{"formula": "V_Si near the SiO₂/4H-SiC(112̄0) interface", "case": "at a depth of 3.8 Å in the 4H-SiC from interface 1, site bound to 4 C", "xc": "HSE06", "remark": "one site in one model; this method missed its lab check", "Fermi level above the amorphous SiO₂ VBM at which charge states -2 and -3 have equal formation energy [eV]": 5.28, "conduction band minimum of amorphous SiO₂ minus the (-2/-3) charge transition level [eV]": 2.20}
{"formula": "interstitial H near the interface of nitrided SiO2 on Si0.75Ge0.25(110) strained to Si", "case": "5.1 Å from interface 2 in a-SiO₂, bonded to 1 O for q = +1 and to 1 Si for q = -1", "xc": "HSE06", "remark": "one site in one model; one charge is only metastable; its depth differs with its charge; this method missed its lab check", "Fermi level above the amorphous SiO₂ VBM at which charge states 0 and -1 have equal formation energy [eV]": 3.40, "conduction band minimum of amorphous SiO₂ minus the (0/-1) charge transition level [eV]": 4.08}